Computed values

According to rev-vdW-DF2, α-lead(II) oxide (+2.25% biaxial strain in (001), no Poisson relaxation) has a mean nearest-neighbour distance of 2.364 angstrom, a smallest first-neighbour distance of lead of 2.364 angstrom and a longest Pb bond length in the first coordination shell of 2.364 angstrom.